Task: estimate the r2SCAN+rVV10 result for CrGaMoTe₄ (space group Cm, #8) (remark: the magnetic order is undecided).
Answer: maximum local magnetic moment 3.49 Bohr magnetons, volume magnetization μ0M 0.19 T, modulus of the electron spin polarization P(EF) 83 % and lowest energy among non-FM spin configurations, referenced to FM -12 meV per magnetic atom

Task: estimate the DFT (r2SCAN) result for the (112) facet of Cl₆Cs₂Sb (space group I4₁/amd, #141).
Answer: surface energy per unit area 0.09 J m-2

Q: What does DFT (r2SCAN) give for H₁₃Sr₂Th₄ (space group P4mm, #99)?
A: The mean atomic volume is 13.2 Å^3/atom.

Task: estimate the DFT (r2SCAN) result for BaPt₂Si₂ (space group I4/mmm, #139).
Answer: elastic shear modulus 19 GPa and elastic modulus 50 GPa

Task: estimate the DFT (r2SCAN) result for Ni₅Sr (space group Cmcm, #63).
Answer: B0 104 GPa

Q: What does r2SCAN+rVV10 give for In₂PtTe₅ (space group Pmma, #51)?
A: The net magnetic moment μ is 0.00 μ_B/atom.

Q: What does DFT (r2SCAN) give for Ca₂O₄Ta (space group Pnnm, #58) (treated as non-magnetic)?
A: The calculated E_gap is 1.08 eV.

Task: estimate the r2SCAN+D4 result for the (100) facet of bismuth antimonide (BiSb) (space group C2/m, #12).
Answer: surface energy per unit area 0.22 J m-2

Task: estimate the r2SCAN+rVV10 result for BiGa₅P₄ (space group Pm, #6).
Answer: density ρ 5.17 g/cm³, E_compound − E_competing phases 40 meV atom⁻¹, cohesive energy Ec 3.56 eV atom⁻¹ and N(EF) 0.06 per eV per atom

Task: estimate the r2SCAN+rVV10 result for LiAt (space group P63/mmc).
Answer: formation energy -1.15 eV atom⁻¹

Task: estimate the DFT (r2SCAN) result for O₅SnSr₄ (space group P2₁/c, #14).
Answer: net magnetic moment μ 0.00 μ_B/atom

Task: estimate the DFT (r2SCAN) result for N₅NbSc₂Zr (space group Cmcm, #63) (treated as non-magnetic).
Answer: density ρ 5.51 g/cm³, cohesive energy Ec 6.62 eV atom⁻¹ and N(EF) 0.011 per eV per atom

Q: What does the learned potential PET-OMATPES, at its own relaxed structure and not DFT's give for BaNiTiO4 (space group P63)?
A: The MLIP-relaxed volume is 16.40 Å^3/atom, the formation energy ΔEf with structures relaxed and evaluated by a machine-learned interatomic potential is -2.575 eV atom⁻¹ and the formation energy with respect to competing phases, with relaxations and energies from the same ML interatomic potential is 173 meV atom⁻¹.

Task: estimate the hybrid DFT (HSE06) result for LiCaFeN2 (space group P3m1).
Answer: calculated smallest valence-to-conduction band separation at the same k-point 2.13 eV

Q: What does hybrid DFT (HSE06) give for B₂F₇Rb (space group C2, #5)?
A: The calculated E_gap is 10.14 eV.

Task: estimate the DFT (r2SCAN) result for Cr₃H₂Hf₃Si₃ (space group Pmmn, #59).
Answer: maximum local magnetic moment 2.61 Bohr magnetons, volume magnetization μ0M 0.00 T and modulus of the electron spin polarization P(EF) 0.00 %

Task: estimate the r2SCAN+rVV10 result for Mn2SBr2 (space group P-3m1).
Answer: net magnetic moment μ 0.00 μ_B/atom

Q: What does DFT (r2SCAN) give for Ge₃Pt (space group Im3̄, #204)?
A: The formation energy is -0.12 eV atom⁻¹.

Q: What does DFT (r2SCAN) give for AsFeOSr (space group P2₁/m, #11)?
A: The density ρ is 5.42 g/cm³, the E_compound − E_competing phases is 66 meV atom⁻¹, the cohesive energy Ec is 4.53 eV atom⁻¹ and the N(EF) is 0.16 per eV per atom.

Q: What does PET-MAD, harmonic, on a structure that the potential relaxed and DFT didn't give for Sc₃Se₅ (space group P1̄, #2)?
A: The lowest zone-center optical phonon frequency (MLIP, imaginary shown as negative) is 22 cm^-1, the MLIP highest zone-center phonon frequency without the non-analytical correction is 302 cm^-1, the lowest phonon frequency at cell-doubling wavevectors from a machine-learning potential (negative if imaginary) is 11 cm^-1, the wavenumber of the largest imaginary mode from a machine-learned force field (written as negative, 0 if absent) is 0 cm^-1, the highest phonon frequency from a machine-learned interatomic potential is 313 cm^-1 and the average phonon frequency from a machine-learning interatomic potential is 157 cm^-1.

Q: What does DFT (r2SCAN) give for Mn3Fe (space group P4/mmm)?
A: The maximum local magnetic moment is 3.78 Bohr magnetons, the volume magnetization μ0M is 1.10 T, the modulus of the electron spin polarization P(EF) is 76 % and the lowest energy among non-FM spin configurations, referenced to FM is -156 meV per magnetic atom.

Q: What does DFT (r2SCAN) give for AlBa₂IO₆ (space group Fm3̄m, #225)?
A: The density ρ is 6.47 g/cm³, the E_compound − E_competing phases is 226 meV atom⁻¹ and the cohesive energy Ec is 4.75 eV atom⁻¹.

Task: estimate the DFT (r2SCAN) result for CdMn₃N (space group Pm3̄m, #221) (remark: the magnetic order is undecided).
Answer: net magnetic moment μ 2.09 μ_B/atom

Task: estimate the DFT (r2SCAN) result for BN₂Ti (space group C2/c, #15).
Answer: density ρ 3.91 g/cm³, E_compound − E_competing phases 524 meV atom⁻¹, cohesive energy Ec 6.25 eV atom⁻¹ and N(EF) 0.19 per eV per atom